With PBE+D3(BJ), we obtain for 4H-Ge (at 8 GPa) an enthalpy relative to the diamond phase of 11.12 meV per atom.